{"formula": "Si₃C₁₃", "sg": "No. 3", "xc": "r²SCAN+rVV10, for the best-conducting or the mean polarisation", "threshold energy for interband transitions to give ε″ = 1 (most conductive or averaged polarisation) [eV]": 0.33}
{"formula": "Ni₉In₇Ga₂", "sg": "No. 191", "xc": "GGA-PBEsol", "room-temperature resistivity [μΩ·cm]": 8}
{"formula": "InSbO₃", "sg": "No. 62", "xc": "r²SCAN+rVV10", "bulk modulus K [GPa]": 130}
{"formula": "K2Cu3Se3", "sg": "P63/mcm", "case": "(10-12) surface", "xc": "r²SCAN+rVV10", "work function φ [eV]": 4.2}
{"formula": "wurtzite beryllium telluride", "sg": "No. 186", "xc": "a model fitted to full electron-phonon transport (PBEsol, on bands fitted to HSE06's, with spin-orbit coupling)", "peak directionally averaged thermoelectric power factor for holes, predicted by a model fit to full matrix elements [μW/(cm K²)]": 19}
{"formula": "PbCoSiO₄", "sg": "No. 9", "xc": "Boltzmann equation in r²SCAN+U", "average frequency-normalised phonon broadening at 300 K at the r2SCAN+U level [%]": 14.0}
{"formula": "Sc₅Si₂S₃", "sg": "No. 12", "xc": "r²SCAN", "ρ [g/cm³]": 3.31, "signed distance to the hull of all other phases (positive above) [meV/atom]": 23, "cohesive energy per atom [eV/atom]": 5.44, "DOS(EF) [per eV per atom]": 0.22}
{"formula": "GaTiTaO6", "sg": "P42nm", "xc": "HSE", "magnetic moment [μ_B/atom]": 0.0}
{"formula": "coffinite (uranium(IV) silicate)", "lab value": "density = 7.155 g/cm³ (coffinite (zircon type), 298 K, X-ray diffraction)", "xc": "r²SCAN+U", "ρ [g/cm³]": 7.14, "signed distance to the hull of all other phases (positive above) [meV/atom]": -12}
{"formula": "V₆ON₅", "sg": "No. 189", "xc": "r²SCAN", "magnetic moment [μ_B/atom]": 0.0}
{"formula": "GaAlSi2As2", "sg": "P3m1", "xc": "r²SCAN", "bulk modulus K [GPa]": 80}
{"formula": "Pb2InPaS6", "sg": "P21/c", "xc": "GGA-PBEsol", "shear modulus G [GPa]": 22, "tensile modulus [GPa]": 59}